First-principles data

Calculations on SrAlGeF (space group P4/nmm) with r2SCAN meta-GGA yield a Sr 4d contribution to N(E_F) in states per eV per Sr atom of 0.020, an Al 3p contribution to N(E_F) in states per eV per Al atom of 0.009, a Ge 4s contribution to N(E_F) in states per eV per Ge atom of 0.001, a Ge 4p contribution to N(E_F) in states per eV per Ge atom of 0.18 and a F 2p contribution to N(E_F) in states per eV per F atom of 0.001.

Calculations on Li4Co3Fe(PO4)4 (space group Pm) with r2SCAN+U yield a magnetisation μ_0M of 0.041 T.

Calculations on Ba2Ca3Sn4 intermetallic (space group P21/c) with r2SCAN meta-GGA yield a barium 5p occupation number per atom of 6.0, an occupied Ba 5p band centre relative to E_F of -13.55 eV, a tin 5s occupation number per atom of 1.7, an occupied Sn 5s band centre relative to E_F of -6.65 eV, a tin 5p occupation number per atom of 3.8 and an occupied Sn 5p band centre relative to E_F of -1.22 eV.

Calculations on La2YAl2 (space group P4/mbm) with r2SCAN meta-GGA yield a plasma energy of 2.54 eV, a v_F,rms of 2.66 ×10⁵ m/s, a ρλ of 21.7 ×10⁻¹⁶ Ω m², a smallest principal plasma frequency of 2.48 eV, a max. plasma freq. of 2.67 eV and a figure of merit ρλ along the optimal transport axis of 20.4 ×10⁻¹⁶ Ω m².

Calculations on the Mössbauer hyperfine parameters of 151Eu in Ag2BaEuF2S2 (space group P4mm) with r2SCAN meta-GGA yield a δ(Eu) relative to EuF3 of -13.3 mm/s, a Eu quadrupole interaction eQV_zz of 8.82 mm/s, a principal component of the electric field gradient at the europium site of 7.02 ×10²¹ V/m² and a η of the EFG at Eu of 0.00.

With r2SCAN meta-GGA, we obtain for the Mössbauer hyperfine parameters of 193Ir in SrIrSi2 (strontium iridium silicide) (space group Cmcm) an iridium isomer shift referenced to metallic iridium of 1.10 mm/s.

Calculations on SrC8 (strontium carbide) (space group Fddd) with r2SCAN meta-GGA yield a plasma energy of 4.85 eV, a v_F,rms of 7.42 ×10⁵ m/s, a ρλ of 16.6 ×10⁻¹⁶ Ω m², a smallest principal plasma frequency of 1.72 eV, a max. plasma freq. of 5.87 eV and a figure of merit ρλ along the optimal transport axis of 11.7 ×10⁻¹⁶ Ω m².

Calculations on C13H16S5 (space group P21) with r2SCAN+rVV10 yield an electron band mass of 4.20 mₑ.

Calculations on NiCuZn2 intermetallic (space group P4/mmm) with r2SCAN meta-GGA yield an ε_2^inter(3 eV) of 14 and an ε_2^inter(5 eV) of 8.0.

With r2SCAN meta-GGA, we obtain for Y3Zn2Al (space group P-3m1) a K_0 of 66 GPa.

Calculations on Na2TlSbSe4 (space group I-4m2) with HSE06 hybrid DFT yield a computed band gap including spin-orbit coupling of 0.00 eV.

Calculations on TlAgBiBr5 (space group C2/c) with r2SCAN+rVV10 yield an absolute value of the nuclear quadrupole coupling constant of bismuth of 146 MHz and a Bi NQR frequency ν_NQR (highest line) of 22.5 MHz.

With HSE06 hybrid DFT, we obtain for Cs3Ba2PaS6 (cesium barium protactinium sulfide) (space group C2/m) a computed E_g^dir of 3.38 eV, a computed band gap including spin-orbit coupling of 3.27 eV and a computed lowest direct bandgap including spin-orbit interaction of 3.28 eV.

Calculations on PaPuMoO6 (protactinium plutonium molybdenum oxide) (space group P-31c) with r2SCAN+U yield an energy above the ground-state hull of 144 meV/atom and a D_calc of 8.57 g/cm^3.

Calculations on GeNaO5Ta (space group C2/c) with r2SCAN meta-GGA yield a conduction-band density-of-states effective mass of 0.77 mₑ, an effective DOS N_c (T = 300 K) of 1.7e+19 cm⁻³, an energy difference between the first and second conduction bands of 0.53 eV, a m_h of 5.3 mₑ, a hole density-of-states effective mass of 9.3 mₑ and a valence band effective density of states N_v at 300 K of 7.2e+20 cm⁻³.

Calculations on MgCuAl (space group Fmmm) with r2SCAN meta-GGA yield a product of resistivity and electron mean free path along the least favourable axis of 16.4 ×10⁻¹⁶ Ω m².